Computed values

| crystal | symmetry | system | functional | wavenumber below which vibrational modes carry 50% of the heat current [cm-1] | wavenumber below which vibrational modes carry 90% of the heat current [cm-1] |
|---|---|---|---|---|---|
| CdZnS2 | Pmc21, No. 26 | temperature: 300 K | DFT (r2SCAN) | 39 | 84 |
| CaMg2S3 | P-3m1, No. 164 | temperature: 300 K | DFT (r2SCAN) | 127 | 237 |
| MnAlIrO6 | P-31c, No. 163 | temperature: 600 K | r2SCAN+U | 95 | 297 |
| Na2ZnGe2Se6 | I4/mcm | at 300 K | r2SCAN+rVV10 | 30 | 109 |